Calculated properties

The (101) surface of MgIn2Se4 in I-42m (20.7 Å film) was studied in MACE-MPA-0 (machine-learned potential), where its surface formation energy equals 0.4 J/m^2.